First-principles data

| formula | space group | theory | remark | E_f [eV atom⁻¹] |
|---|---|---|---|---|
| KSrHgSb | P-43m, No. 215 | PET-OMat-S+D3(BJ) (machine-learned potential) | - | -0.67 |
| Cd5Se4Te | R3m, No. 160 | PET-MAD-S 1.6 (machine-learned potential) | - | -0.72 |
| Sr2RhZn | P21/m, No. 11 | GGA-PBEsol | - | -0.27 |
| Cs2AuBi | Cmcm, No. 63 | HSE06 | doubtful: it includes the strain energy of another functional's geometry | -0.49 |
| Sc5SiS4 | I4/m, No. 87 | rMS-RPBEl | doubtful: it includes the strain energy of another functional's geometry | -1.60 |
| Y5Ti3N8 | R-3m, No. 166 | r²SCAN+SOC | doubtful: it includes the strain energy of another functional's geometry | -1.82 |
| COTe | R3m, No. 160 | r²SCAN+D3(BJ) | - | -0.15 |
| TiTaNiGe5 | P4/mmm, No. 123 | r²SCAN | - | 0.09 |
| Au4Ga4Se7Te | P3m1, No. 156 | PET-MAD-S 1.6 (machine-learned potential) | doubtful: it includes the strain energy of another functional's geometry | -0.14 |
| ScSb3Se4Te2 | Cm, No. 8 | PET-OMat-S+D3(BJ) (machine-learned potential) | - | -0.53 |
| LiZnCl3 | Cmc21, No. 36 | vdW-DF-C09 | doubtful: it includes the strain energy of another functional's geometry | -1.76 |
| Cd2SiTe4 | I-42m, No. 121 | HSE06 | - | -0.37 |
| YCuF6 | R-3 | r²SCAN | - | -3.02 |
| CSe2 | P63/mmc, No. 194 | PET-OMat-S (machine-learned potential) | doubtful: it includes the strain energy of another functional's geometry | 1.58 |
| Hf3VSe8 | R-3m, No. 166 | rev-vdW-DF2 | - | -1.14 |
| TaW2Ag | Fm-3m, No. 225 | r²SCAN | - | 0.70 |
| Ba2GaVO6 | Fm-3m, No. 225 | RPA@r²SCAN | - | -2.70 |
| PtSn2Nb2S10 | P-3m1, No. 164 | GAM | doubtful: it includes the strain energy of another functional's geometry | -0.28 |
| ScTaP2 | P4/mmm, No. 123 | r²SCAN | - | -1.09 |
| ZrTaSTe3 | P3m1 | optB88-vdW | - | -0.81 |
| SnAsTe3 | P21/m, No. 11 | rev-vdW-DF2 | - | -0.09 |
| SrPdF6 | R-3, No. 148 | SevenNet-l3i5 (machine-learned potential) | - | -2.34 |
| ScBiGa2O6 | P-3 | MACE-MPA-0 (machine-learned potential) | - | -2.25 |
| IrPdSi | P4/nmm | TPSS | doubtful: it includes the strain energy of another functional's geometry | -0.36 |